HSE06 gives YAgSSe [P21, No. 4] (at 4 gigapascals) a volume of 21.9 Å³ per atom. PET-MAD-S 1.6 (machine-learned potential) predicts that Bi3O4At [P4/mmm, No. 123] has a volume of 19.8 Å³ per atom.